According to DFT (r2SCAN), silver oxide (P4₂/mnm) has a highest Γ-point phonon frequency of the simulation cell of 417.9 cm-1.